{"compound": "half-Heusler sodium zinc antimonide", "space_group": "F-43m", "method": "mTASK", "calculated smallest direct gap [eV]": 1.027}
{"compound": "Ca9Te2Se", "space_group": "C2/m", "method": "DFT-PBEsol", "remark": "without LO-TO splitting", "top optical phonon [cm⁻¹]": 191}